DFT results

Compound; Symmetry; Functional; Result
CsCN7; P212121; r2SCAN; "field gradient Vzz (Cs) 6.99 ×10²¹ V/m²; field gradient's asymmetry (Cs) 0.93; quadrupole coupling size (Cs) 0.580 MHz; highest NQR line (Cs) 0.113 MHz; field gradient Vzz (C) -1.26 ×10²¹ V/m²; field gradient's asymmetry (C) 0.75"
VK2Cs3F9; C2/m; r²SCAN+U; "distance to the next valence band of its spin 0.59 eV; distance to the valence top of the other spin 0.63 eV"
BiPd3P; Imma; r2SCAN; "field gradient Vzz (Bi) 37.8 ×10²¹ V/m²; field gradient's asymmetry (Bi) 0.56; quadrupole coupling size (Bi) 386 MHz; highest NQR line (Bi) 62.6 MHz; field gradient Vzz (P) -3.42 ×10²¹ V/m²; field gradient's asymmetry (P) 0.36"
Ga2ZnPd2Y; P-3m1; r2SCAN; formation energy -0.7 eV/atom
Am2TlCl6; P-31m; r²SCAN+rVV10; formation energy -2.2 eV/atom
Sn2Ni2La; I4/mmm; r2SCAN; "plasma frequency 4.53 eV; rms Fermi velocity 4.65 ×10⁵ m/s; resistivity times mean free path 12.4 ×10⁻¹⁶ Ω m²; lowest plasma frequency 4.27 eV; highest plasma frequency 5.01 eV; resistivity times mean free path along best axis 10.8 ×10⁻¹⁶ Ω m²"
InNa; Fd-3m; r2SCAN; "elastic constant (C11) 41.5 GPa; elastic constant (C12) 21.5 GPa; elastic constant (C44) 25.2 GPa"
Ir4RuCr; C2/m; r2SCAN; resistivity times mean free path along worst axis 10.3 ×10⁻¹⁶ Ω m²
Li3V2(PO4)3; P21/c; r²SCAN+U shifted to the HSE06 gap; "refractive index at long wavelengths 1.69; electronic permittivity 2.86; refractive index at 589 nm 1.72; birefringence at long wavelengths 0.037; birefringence at 589 nm 0.045; Abbe number 30"
CuFe2Ti3; P4/mmm; r2SCAN; "resistivity times mean free path along worst axis 11.5 ×10⁻¹⁶ Ω m²; spin polarisation of current 54 %"
YBiGeO5; Pbca; r²SCAN shifted to the HSE06 gap; "refractive index at 589 nm (along a) 2.06; refractive index at 589 nm (along b) 2.04; refractive index at 589 nm (along c) 2.04"
Sn2NpCl8; C2/m; r²SCAN+rVV10 shifted to the HSE06 gap; "refractive index at 589 nm (along b) 2.08; refractive index at 589 nm (at 42° from c) 2.09; refractive index at 589 nm (at 24° from a) 2.17"
FrKI2; R-3m; r²SCAN+rVV10; "mean Bader basin volume (Fr) 47.0 Å³; mean Bader basin volume (K) 23.6 Å³; mean Bader basin volume (I) 63.5 Å³"
TlSbP2Se6; P21; r²SCAN+rVV10 shifted to the HSE06 gap; "theoretical onset above band gap 0.17 eV; onset of direct absorption at 10 per μm 2.46 eV; direct absorption at 589 nm 0.00 per μm; efficiency of an ideal solar cell 0.5 μm thick by direct absorption 16.8 %"
CdHg4As2I4; P21; r²SCAN+rVV10; "field gradient Vzz (Cd) 4.75 ×10²¹ V/m²; field gradient's asymmetry (Cd) 0.39"
Tl2MnPuCl8; P-1; r²SCAN+U; "energy above hull 38 meV/atom; density 4.37 g/cm³"